Within r2SCAN meta-GGA, Fe5Pt4 in I4/mmm is found to have a heat of formation of -0.29 eV atom⁻¹. CoGa5Hf in P4/mmm was studied in r2SCAN meta-GGA, where its heat of formation equals -0.34 eV atom⁻¹. SZn2Zr4 in C2/m was studied in r2SCAN meta-GGA, where its heat of formation equals -0.69 eV atom⁻¹. CaMg5Y2 in Cmmm was studied in r2SCAN meta-GGA, where its heat of formation equals -0.07 eV atom⁻¹. As2CuO6 in C2/m was studied in r2SCAN meta-GGA, where its heat of formation equals -1.16 eV atom⁻¹. Within r2SCAN meta-GGA, Pr2BiN in P4/nmm is found to have a heat of formation of -1.36 eV atom⁻¹. CuGeSi2Sr2 in Fmmm was studied in r2SCAN meta-GGA, where its heat of formation equals -0.57 eV atom⁻¹. B2Fe2O5 in P-1 was studied in r²SCAN+U, where its heat of formation equals -2.16 eV atom⁻¹. Within r²SCAN+U, monoclinic perovskite BiMnO3 in C2/c is found to have a heat of formation of -1.68 eV atom⁻¹. O12Te3W in R-3c was studied in HSE06 hybrid DFT, where its heat of formation equals -1.10 eV atom⁻¹. Within r2SCAN meta-GGA, FeSi-type GeRu is found to have a heat of formation of -0.27 eV atom⁻¹. alpha-CuNb2O6 was studied in HSE06 hybrid DFT, where its heat of formation equals -2.30 eV atom⁻¹.